PdIn6 (space group P4/mmm) by PBEsol => density of states within about 0.4 eV of the Fermi level 0.455 states/eV per atom
Ni$_5$Al$_3$ (space group Cmmm), point defect $\mathrm{As_{Al}}$ (next to 4 Al and 8 Ni), 1 out of 12 by r2SCAN => lattice constant a 6.557 Å, lattice constant b 7.444 Å, lattice constant c 3.733 Å, mean distance from the doped site to its 12 nearest neighbours 2.548 Å, change in volume per atom 0.439 %
Sn3Te4 (space group R-3m) by LDA => density of states within about 0.4 eV of the Fermi level 0.548 states/eV per atom
LaCoBN (space group P4/nmm) by mBEEF => density of states within about 0.4 eV of the Fermi level 0.258 states/eV per atom
double perovskite strontium copper tungstate, (100)-oriented surface, film thickness 5.4 Å by HSE06 => magnetic moment 0.10 μB/atom
InPS2Se2 (space group C2), (100) surface, 8.8 Å film by HSE06 => theoretical smallest direct gap 2.596 eV
Zr$_3$C, (11-20)-oriented film, ca. 8 Å thick by HSE06 => theoretical band gap 0.00 eV
PtCoGe, (010) film, about 9 Å thick (on the ordered crystal's own axes) by HSE06 => work function 4.96 eV
Zr$_4$MoIn$_3$ (space group P4/mmm), neutral point defect $\mathrm{Zr_{Mo}}$, 32-atom host supercell by HSE06 => density of states within about 0.4 eV of the Fermi level 0.536 states/eV per atom
ordered Zr$_2$Ga$_{0.5}$Al$_{0.5}$ (space group P4/mcc), point defect $\mathrm{Pb_{Ga}}$, 1 out of 4 by HSE06 => substitution energy 0.64 eV
ScNiAlO$_4$ (space group Imma), neutral point defect $\mathrm{v_{Al}}$, 28-atom host supercell by DD-r²SCANH (remark: not the ground state) => theoretical widest gap near the Fermi level 1.996 eV, net spin moment of the cell 5 μB, largest spin moment on one atom 1.478 μB
Ba$_4$Mg$_4$Bi$_2$SbAsH$_4$ (space group Pm) by r2SCAN (remark: doubtful: two programs disagree under PBEsol) => lattice constant a 9.254 Å
Ti$_3$WNi$_2$ (space group P4/mmm), (101)-oriented surface, film thickness 11.7 Å by LDA (remark: doubtful: it includes the strain energy of another functional's geometry) => surface energy 3.00 J/m2
LaTi2Rh2 (space group I4/mmm), neutral Ti-on-La antisite, 25-atom cell, from the pure elements by PBEsol (remark: doubtful: a missing or small moment may come from starting with too little spin, or none) => formation energy 2.03 eV
ScAu$_5$ (space group C2/m), (010)-oriented surface, film thickness 6.1 Å by MS1 => density of states within about 0.2 eV of the Fermi level 0.442 states/eV per atom
Pb$_4$S$_2$SeTe (space group C2/m), (100)-oriented surface, film thickness 7.0 Å by PBEsol => theoretical smallest direct gap 0.434 eV
ScNbC2 (space group P63/mmc), (11-20) surface, 4.8 Å film by HSE06 => density of states within about 0.2 eV of the Fermi level 0.334 states/eV per atom
Ir5Rh4 (space group I4/mmm), (001) surface, 3.8 Å film by r2SCAN => density of states within about 0.2 eV of the Fermi level 1.717 states/eV per atom
MgZn$_3$Se$_3$Te (space group P3m1), (11-20)-oriented surface, film thickness 6.2 Å by HSE06 => electron affinity 3.16 eV
Hf5Ru4In (space group P4/mmm) by MS-PBEl => density of states within about 0.2 eV of the Fermi level 0.389 states/eV per atom
Fe$_3$Co$_2$Pd$_4$Ni$_3$ (space group Pmm2), neutral point defect $\mathrm{v_{Pd}}$ (site 2 of 4), 48-atom host supercell by r2SCAN => mean outward shift of the defect site's first shell of neighbours -0.085 Å, largest shift of a host atom 0.156 Å
Cs$_2$MgSnTe$_4$ (space group I-42m), (100)-oriented surface, film thickness 9.0 Å by TASK => electron affinity 3.30 eV
Pt$_3$CuAl$_2$ (space group P4/mmm), neutral point defect $\mathrm{v_{Cu}}$, 24-site supercell, all Δμ = 0 relative to the elemental phases by optB88-vdW (remark: doubtful: it includes the strain energy of another functional's geometry) => formation energy 0.68 eV
VTa$_2$NbC$_4$ (space group R3m), (11-20)-oriented surface, film thickness 4.6 Å by r2SCAN => surface energy 3.46 J/m2